Li4MnTiO6 in C2
functional: r2SCAN+U
stiffness coefficient c44: 54.5 GPa
stiffness coefficient c55: 59.5 GPa
stiffness coefficient c66: 108 GPa
stiffness coefficient c15: 22.0 GPa
stiffness coefficient c25: -19.4 GPa
stiffness coefficient c35: 0.5 GPa